DFT results

| Compound | Case | Theory | Remark | Thermodynamically stable charge state for all Fermi levels in the gap of amorphous InGaZnO$_{4}$ [e] |
|---|---|---|---|---|
| an O vacancy near the interface of amorphous Al2O3 on amorphous InGaZnO4 | 1.5 Å into the amorphous InGaZnO4 from interface 1, at a site bonded to 1 Ga + 2 In | HSE06 hybrid DFT | one site in one model; shallow levels aren't counted; a nearby site is lower; a lower state of another sort isn't counted; a lower structure may be missing | 2 |
| interstitial H near the a-SiO$_{2}$/a-InGaZnO$_{4}$ interface in structure model 2 | 0.9 Å inside a-SiO$_{2}$ from interface 2, coordinated by 1 O (q = +1) or 1 Zn (q = -1) | HISS | one site in one model; shallow levels aren't counted; its depth differs with its charge | 1 |